Computed values

| Formula | Space group | Method | Remark | net magnetization [Bohr magnetons per atom] |
|---|---|---|---|---|
| Cu₅O₄F | P1, No. 1 | r²SCAN+rVV10 | - | 0.0 |
| Ba₂MnSi₂O₇Cl | P4bm, No. 100 | DFT-HSE06 | - | 0.0 |
| CoSbF₆ | R3̄, No. 148 | r²SCAN+U+rVV10 | - | 0.0 |
| Nb2SeO6 | P1 | r²SCAN+rVV10 | - | 0.0 |
| CaIrO₄ | P2/c, No. 13 | DFT-HSE06 | - | 0.0 |
| Cr₇Ge | R3̄m, No. 166 | DFT-r2SCAN | - | 0.3 |
| LiAlSiSe₄ | I4̄, No. 82 | HSEsol | - | 0.0 |
| GdAl22O34 | P-1 | DFT-r2SCAN | - | 0.0 |
| Hf₂TaC | P4/nmm, No. 129 | DFT-r2SCAN | - | 0.0 |
| NdInVN₃ | Pca2₁, No. 29 | DFT-r2SCAN | 4f moments left out | 0.0 |
| ordered Ti₃Cr₃Ge₁.₅Si₀.₅Sb | P2₁/m, No. 11 | DFT-r2SCAN | - | 0.0 |
| NaCo₂Se₂ | I4/mmm, No. 139 | DFT-PBEsol | - | 0.4 |
| Zn₃Fe₂SiS₈ | P4̄, No. 81 | DFT-r2SCAN | - | 0.0 |
| Ca₂RuO₅ | P2₁/c, No. 14 | DFT-r2SCAN | - | 0.0 |
| Cu₂RuO₃ | P1̄, No. 2 | DFT-r2SCAN | - | 0.0 |
| SrY₃HfN₅ | Immm, No. 71 | DFT-r2SCAN | - | 0.0 |
| SnSe₃ | P2₁/m, No. 11 | r²SCAN+rVV10 | - | 0.0 |
| ScGa₅As | P1̄, No. 2 | DFT-r2SCAN | - | 0.0 |
| Mg₂Si₃Te₆S₂ | Fmm2, No. 42 | r²SCAN+rVV10 | - | 0.0 |
| Cs₂LiCl₃ | Pnma, No. 62 | r²SCAN0 | - | 0.0 |
| FeTa₃N₆ | Ia3̄, No. 206 | r²SCAN+rVV10 | - | 0.0 |
| CsPO₃ (cesium metaphosphate) | P2₁3, No. 198 | r²SCAN0 | - | 0.0 |
| Mn₂FeNi₉ | P3̄m1, No. 164 | DFT-r2SCAN | - | 1.4 |
| V₂CuSn | P4/mmm, No. 123 | DFT-r2SCAN | - | 0.0 |
| MnInO₂(BO₃) | P4bm, No. 100 | r²SCAN+U | the magnetic order is undecided | 0.4 |
| In₂SnO₄ | C2/c, No. 15 | r²SCAN+rVV10 | - | 0.0 |
| ZrMoGa₃ | C2, No. 5 | DFT-r2SCAN | - | 0.0 |
| NaRh₂NbO₆ | R3, No. 146 | DFT-r2SCAN | - | 0.0 |
| PtSeO₅ | P3, No. 143 | r²SCAN+rVV10 | the magnetic order is undecided | 0.0 |
| Hf₂TiO₅ | C2/m, No. 12 | r²SCAN+U | - | 0.0 |
| K₂Mn(CO₃)₂(O₂) | P1̄, No. 2 | r²SCAN+U | - | 0.0 |
| Ti₄Cr₂AlSn | Pmmm, No. 47 | DFT-r2SCAN | - | 0.0 |